First-principles data

Compound, Symmetry, Theory, Formation energy [eV/atom]
tetragonal Cl1 H1 La3 O2 Sb1, "P4/nmm, tetragonal", r²SCAN+rVV10, -2.6
triclinic Ag8 I1 In7 Mn1 Se3 Te12, "P1, triclinic", r²SCAN+rVV10, -0.4
Ge3SiTe4, Pmn21, r²SCAN+rVV10, 0.0
Sr3Po2Br2, R-3m, r²SCAN+rVV10, -2.0
tetragonal intermetallic Hf₂TaOs₄In, "P4/mmm, tetragonal", r²SCAN, -0.4
orthorhombic copper gold telluride Cu₅Au₃Te, "Cmcm, orthorhombic", r²SCAN, 0.0
monoclinic Al1 Cu1 O6 Si2, "C2/c, monoclinic", r²SCAN, -2.6
tetragonal B1 N1 Pd1 Sr1, "P4/nmm, tetragonal", r²SCAN, -1.0
monoclinic Cd7 Cu1 In1 Mg23 O32, "Cm, monoclinic", r²SCANh, -2.4
orthorhombic C11 Si12, "C222, orthorhombic", r²SCAN, -0.2
cubic Ac2 As1 Se1, "Fd3̄m, cubic", r²SCAN, -2.0
orthorhombic manganese cobalt arsenide Mn₃CoAs₃, "Pnma, orthorhombic", r²SCAN, -0.3
tetragonal intermetallic ZrAu, "P4/mmm, tetragonal", r²SCAN, -0.3
triclinic Be7 Ge7 N16 Na1 P1, "P1, triclinic", r²SCANh, -0.7
rhombohedral calcium lanthanum tin oxide CaLa₂SnO₆, "R3̄, rhombohedral", r²SCAN, -3.1
RbMgBi, P4/nmm, r²SCAN, -0.6